ZnBaSi (space group P6_3/mmc) | phonons alone in r2SCAN, at 300 K | r2SCAN electron mean free path at 300 K 9.5 nm
RuRhAl2 (space group Fm-3m) | phonons alone in r2SCAN, at 300 K | r2SCAN electron mean free path at 300 K 41.8 nm
Y2ON (space group R-3m) | phonons alone in r2SCAN, at 300 K | r2SCAN electron mean free path at 300 K 8.9 nm
Ca (space group P63/mmc) | phonons alone in r2SCAN, at 300 K | r2SCAN electron mean free path at 300 K 20.6 nm
CdPtSc (space group I4mm) | phonons alone in r2SCAN, at 300 K | r2SCAN electron mean free path at 300 K 6.4 nm
LuCd3 (space group Cmcm) | phonons alone in r2SCAN, at 300 K | r2SCAN electron mean free path at 300 K 11.8 nm
ThHf2B6 (space group P6/mmm) | phonons alone in r2SCAN, at 300 K | r2SCAN electron mean free path at 300 K 38.5 nm
NbAs (space group P-6m2) | phonons alone in r2SCAN, at 300 K | r2SCAN electron mean free path at 300 K 21.6 nm
LiNi2Al4 (space group P4/mmm) | phonons alone in r2SCAN, at 300 K | r2SCAN electron mean free path at 300 K 15.2 nm
LiMgIrAl (space group F-43m) | phonons alone in r2SCAN, at 300 K | r2SCAN electron mean free path at 300 K 17.1 nm
PtBaC3 (space group P6/mmm) | phonons alone in r2SCAN, at 300 K | r2SCAN electron mean free path at 300 K 36.0 nm
OsTc2Ta2Zr (space group Pmma) | phonons alone in r2SCAN, at 300 K | r2SCAN electron mean free path at 300 K 44.4 nm
Re3N (space group P-6m2) | phonons alone in r2SCAN, at 300 K | r2SCAN electron mean free path at 300 K 6.4 nm
Lu2NiIr (space group Fm-3m) | phonons alone in r2SCAN, at 300 K | r2SCAN electron mean free path at 300 K 18.0 nm
Zr2S (space group P6_3/mmc) | phonons alone in r2SCAN, at 300 K | r2SCAN electron mean free path at 300 K 5.5 nm
Rh2IrZnAl2 (space group P4/mmm) | phonons alone in r2SCAN, at 300 K | r2SCAN electron mean free path at 300 K 54.9 nm
ordered Zr0.5Ti1.5As (space group P4/mmm) | phonons alone in r2SCAN, at 300 K | r2SCAN electron mean free path at 300 K 7.6 nm
NiLuSi3 (space group Cmmm) | phonons alone in r2SCAN, at 300 K | r2SCAN electron mean free path at 300 K 9.1 nm
ThS (space group P6_3/mmc) | phonons alone in r2SCAN, at 300 K | r2SCAN electron mean free path at 300 K 6.9 nm
TaTiB4 (space group P6/mmm) | phonons alone in r2SCAN, at 300 K | r2SCAN electron mean free path at 300 K 16.3 nm
BaNiSn3 (space group I4mm) | phonons alone in r2SCAN, at 300 K | r2SCAN electron mean free path at 300 K 10.6 nm
RuCe2CN2 (space group Immm) | phonons alone in r2SCAN, at 300 K | r2SCAN electron mean free path at 300 K 6.9 nm
GaNi2Ca2C (space group Immm) | phonons alone in r2SCAN, at 300 K | r2SCAN electron mean free path at 300 K 15.3 nm
Al5Li2H (space group R-3m) | phonons alone in r2SCAN, at 300 K | r2SCAN electron mean free path at 300 K 15.0 nm
RhMgTe (space group F-43m) | phonons alone in r2SCAN, at 300 K | r2SCAN electron mean free path at 300 K 6.1 nm
TiAl3-type Ga3Ta | phonons alone in r2SCAN, at 300 K | r2SCAN electron mean free path at 300 K 22.2 nm
Ga2MgLi2 (space group R-3m) | phonons alone in r2SCAN, at 300 K | r2SCAN electron mean free path at 300 K 7.5 nm
δ′-NbN (space group P63/mmc) | phonons alone in r2SCAN, at 300 K | r2SCAN electron mean free path at 300 K 15.6 nm
TcTi (space group Pm-3m) | phonons alone in r2SCAN, at 300 K | r2SCAN electron mean free path at 300 K 8.0 nm
Rh2LaSi2 (space group I4/mmm) | phonons alone in r2SCAN, at 300 K | r2SCAN electron mean free path at 300 K 8.1 nm
rock-salt NbC (space group Fm-3m) | phonons alone in r2SCAN, at 300 K | r2SCAN electron mean free path at 300 K 3.2 nm
SrCaN (space group R3m) | phonons alone in r2SCAN, at 300 K | r2SCAN electron mean free path at 300 K 36.2 nm